Calculated properties

| formula | symmetry | system | method | remark | vertical luminescence energy for conduction-band electron capture, initial defect charge 0 [eV] | E_opt (vertical), electron photoionization to the conduction band from charge -1 [eV] |
|---|---|---|---|---|---|---|
| monoclinic HfO₂ | P2₁/c | interstitial Cu, total magnetization (μB): 1 for q = 0, 0 for q = -1 | HSE06 hybrid DFT | one charge is never the lowest (negative U); such energies were too low in their lab check | 0.05 | 2.00 |